r2SCAN meta-GGA run on NaBO2 in R-3c finished: computed bandgap energy = 4.91 eV